Computed values

methylated amorphous SiO2 (a model of SiOCH), with 2.8 Si-CH3 and 1.4 OH per nm², reaction C-H* + RuO4 → C-(RuO4·H)* at a full inhibitor layer of butanoic acid (bound by nPrCOOH + OH* → C4H7O2* + H2O; 0.7 per nm²), 1.45 nm² cell, gas at 10 Pa by transition-state theory on optB88-vdW//r2SCAN+rVV10 (remark: not checked against measurements; one patch of a glass that a learned potential made; the slab may have a lower form; with estimated vibrations) => log10 k_fwd (k_fwd in s⁻¹, adsorbed reactant) at 250 °C 1.1
bare (0001) face of ruthenium, reaction Hf(NEtMe)4 → Hf(NEtMe)3* + NEtMe* (Hf(NEtMe)4 = tetrakis(ethylmethylamido)hafnium) at a full inhibitor layer of butanal (bound by butanal → C4H7O* + ½ H2; 3.8 per nm²), at a gas pressure of 10 Pa, in a 1.57 nm² simulation cell by transition-state theory on optB88-vdW//r2SCAN+rVV10 (remark: not checked against measurements; from a constrained structure, not a true saddle; the inhibitors move aside, over an unknown barrier; with estimated vibrations) => log10 k_fwd (k_fwd in s⁻¹, adsorbed reactant) at 250 °C -14.2
a-Al2O3 with an OH site density of 7.2 sites/nm², reaction O-H* + WCl5 → O-WCl4* + HCl at a full inhibitor layer of aniline (bound by aniline + OH* → C6H6N* + H2O; 4.5 per nm²), at a gas pressure of 10 Pa, in a 1.11 nm² simulation cell by transition-state theory on HSE06-D3(BJ)//r2SCAN+rVV10 (remark: not checked against measurements; from a constrained structure, not a true saddle; its electronic state is in doubt; one patch of a glass that a learned potential made; the slab has a lower form; with estimated vibrations) => log10 k_fwd (k_fwd in s⁻¹, adsorbed reactant) at 400 °C -10.1
amorphous WO3 with 4.1 OH per nm² (a model of tungsten's native oxide), reaction O-H* + Ru(C6H6)(chd) → O-Ru(chd)(C6H6·H)* (Ru(C6H6)(chd) = (benzene)(1,3-cyclohexadiene)ruthenium), 1.46 nm² cell, gas at 10 Pa by transition-state theory on optB88-vdW//r2SCAN+rVV10 (remark: r2SCAN+rVV10 missed its lab check on sticking probabilities; a lower path may exist; one patch of a glass that a learned potential made; with estimated vibrations) => log10 k_fwd (k_fwd in s⁻¹, adsorbed reactant) at 250 °C 3.3
bare (110) face of tungsten, reaction triazole → C2H3N3* (with its ring open; triazole = 1,2,4-triazole), at a gas pressure of 10 Pa, in a 1.13 nm² simulation cell by transition-state theory on optB88-vdW//r2SCAN+rVV10 (remark: r2SCAN+rVV10 missed its lab check on sticking probabilities; with estimated vibrations) => log10 k_fwd (k_fwd in s⁻¹, adsorbed reactant) at 250 °C 12.7
β-Si3N4(0001) with surface group densities of 6.0 nm⁻² (OH) and 6.0 nm⁻² (NH), reaction O-[C4H12NSi]* + Ru(EtCp)2 → O-Ru(EtCp)* + [C4H12NSi]EtCp (Ru(EtCp)2 = bis(ethylcyclopentadienyl)ruthenium) at a full inhibitor layer of bis(dimethylamino)dimethylsilane (bound by SiMe2(NMe2)2 + H* → SiC4H12N* + C2H7N; 2.0 per nm²), at a gas pressure of 10 Pa, in a 1.50 nm² simulation cell by transition-state theory on rev-vdW-DF2//r2SCAN+rVV10 (remark: not checked against measurements; from a constrained structure, not a true saddle; the slab has a lower form; with estimated vibrations) => log10 k_fwd (k_fwd in s⁻¹, adsorbed reactant) at 250 °C -66.4
a-HfO2 with an OH site density of 6.7 sites/nm², reaction O-H* + Hf(MeCp)2Me(OMe) → O-Hf(MeCp)2(OMe)* + CH4 (Hf(MeCp)2Me(OMe) = methoxo(methyl)bis(methylcyclopentadienyl)hafnium) at a full inhibitor layer of acetic acid (bound by AcOH + OH* → C2H3O2* + H2O; 6.7 per nm²), less one molecule per cell,, at a gas pressure of 10 Pa, in a 1.19 nm² simulation cell by transition-state theory on optB88-vdW//r2SCAN+rVV10 (remark: not checked against measurements; a lower path may exist; a spectator ligand has slipped on or left its metal; a surface atom is drawn up, over an unknown barrier; an unconfirmed saddle; one patch of a glass that a learned potential made; with estimated vibrations) => log10 k_fwd (k_fwd in s⁻¹, adsorbed reactant) at 250 °C -5.8
a-TiO2 with an OH site density of 4.1 sites/nm², reaction O-H* + MoO2Cl2 → O-MoO2Cl* + HCl at a full inhibitor layer of butanethiol (bound by BuSH + OH* → C4H9S* + H2O; 2.7 per nm²), less one molecule per cell,, at a gas pressure of 10 Pa, in a 1.46 nm² simulation cell by transition-state theory on HSE06-D3(BJ)//r2SCAN+rVV10 (remark: not checked against measurements; one patch of a glass that a learned potential made; with estimated vibrations) => log10 k_fwd (k_fwd in s⁻¹, adsorbed reactant) at 400 °C 5.3